Pt6Pd2Hf (space group P-31m) by r²SCAN → volumetric mass density 18.53 g/cm^3, decomposition energy (negative if stable) 31 meV/atom, atomisation energy per atom 5.92 eV per atom, electronic density of states at the Fermi level N(E_F) 0.96 per eV per atom
Zn3Ni2Ce (space group P6/mmm) by r²SCAN → volumetric mass density 8.05 g/cm^3, decomposition energy (negative if stable) -12 meV/atom, atomisation energy per atom 3.31 eV per atom, electronic density of states at the Fermi level N(E_F) 0.83 per eV per atom
LiAlC (space group F-43m) by r²SCAN → volumetric mass density 2.60 g/cm^3, decomposition energy (negative if stable) 30 meV/atom, atomisation energy per atom 4.46 eV per atom
ZnRh2Ge (space group Fm-3m) by r²SCAN → volumetric mass density 10.59 g/cm^3, decomposition energy (negative if stable) 49 meV/atom, atomisation energy per atom 4.56 eV per atom, electronic density of states at the Fermi level N(E_F) 0.35 per eV per atom
Sn2Os8Ti3Hf3 (space group Pm-3m) by r2SCAN+rVV10 → volumetric mass density 15.93 g/cm^3, decomposition energy (negative if stable) 64 meV/atom, atomisation energy per atom 7.43 eV per atom, electronic density of states at the Fermi level N(E_F) 0.07 per eV per atom
PdNbAs8 (space group P-31c) by r2SCAN+rVV10 → volumetric mass density 6.94 g/cm^3, decomposition energy (negative if stable) 57 meV/atom, atomisation energy per atom 3.81 eV per atom, electronic density of states at the Fermi level N(E_F) 0.27 per eV per atom
Tl3Zr2Hf2B3 (space group P3m1) by r²SCAN → volumetric mass density 11.05 g/cm^3, atomisation energy per atom 5.38 eV per atom, electronic density of states at the Fermi level N(E_F) 0.278 per eV per atom
Pt4Si7 (space group R-3m) by r²SCAN → volumetric mass density 9.24 g/cm^3, decomposition energy (negative if stable) 27 meV/atom, atomisation energy per atom 5.51 eV per atom, electronic density of states at the Fermi level N(E_F) 0.21 per eV per atom
CoFe4GeAs3 (space group Cm) by r²SCAN → volumetric mass density 6.99 g/cm^3, atomisation energy per atom 3.98 eV per atom, electronic density of states at the Fermi level N(E_F) 0.332 per eV per atom
Hg5K16Te8 (space group P4/mmm) by r2SCAN+rVV10 → volumetric mass density 4.02 g/cm^3, decomposition energy (negative if stable) 29 meV/atom, atomisation energy per atom 2.29 eV per atom
Al2ZrGe (space group Pmma) by r²SCAN → volumetric mass density 5.11 g/cm^3, decomposition energy (negative if stable) 120 meV/atom, atomisation energy per atom 4.58 eV per atom, electronic density of states at the Fermi level N(E_F) 0.34 per eV per atom
Al2MoWLiB2 (space group Cmcm) by r²SCAN → volumetric mass density 7.13 g/cm^3, decomposition energy (negative if stable) 46 meV/atom, atomisation energy per atom 5.29 eV per atom, electronic density of states at the Fermi level N(E_F) 0.32 per eV per atom
Ni4YGe (space group P6222) by r²SCAN → volumetric mass density 7.99 g/cm^3, decomposition energy (negative if stable) 22 meV/atom, atomisation energy per atom 4.89 eV per atom, electronic density of states at the Fermi level N(E_F) 0.82 per eV per atom
SnIn2HgP4 (space group I-4) by PBEsol → volumetric mass density 5.54 g/cm^3, decomposition energy (negative if stable) 36 meV/atom, electronic density of states at the Fermi level N(E_F) 0.00 per eV per atom
OsSeS (space group Pca21) by r²SCAN → volumetric mass density 10.20 g/cm^3, decomposition energy (negative if stable) 20 meV/atom, atomisation energy per atom 4.87 eV per atom
Ge6Si6PS26 (space group P1) by r2SCANh → volumetric mass density 2.70 g/cm^3